We ran GW (G0W0@PBE) on AlBN₂ (P3m1) (under 20 GPa pressure) and found that its calculated band gap is 5.30 eV.

When ordered In₀.₇₅Al₀.₂₅N (Pm) (under uniaxial strain of -2.25% in the [010] direction, other dimensions fixed) is calculated with HSE06@PBE, the calculated band gap is 1.24 eV.

We ran GW (G0W0@PBE) on YInGa2O6 (P-3m1) and found that its calculated band gap is 3.41 eV.

We ran LDA on Ge2SiC (P3m1) (at 1 GPa) and found that its calculated band gap is 0.00 eV.

When Sn₃Sr₂BaO₉ (P4/mmm) (+3% isotropic strain within the (001) plane) is calculated with HSE06@PBE, the calculated band gap is 2.35 eV.

We ran LDA on cubic perovskite barium germanate (input structure in space group C2/m) and found that its calculated band gap is 0.00 eV.

When Ti₂PbCaO₆ (P4/mmm) is calculated with RPBE, the calculated band gap is 1.93 eV.

When Ga₄PAs₂Sb (Pm) (-1.5% isotropic strain within the (100) plane) is calculated with r²SCAN, the calculated band gap is 0.28 eV.